At the r2SCAN level, SrPt3Ga4 [P4/mmm] shows a plasma frequency of 5.68 eV, a rms Fermi velocity of 7.39 ×10⁵ m/s, a resistivity times mean free path of 12.1 ×10⁻¹⁶ Ω m², a lowest plasma frequency of 4.26 eV, a highest plasma frequency of 6.27 eV and a resistivity times mean free path along best axis of 9.95 ×10⁻¹⁶ Ω m².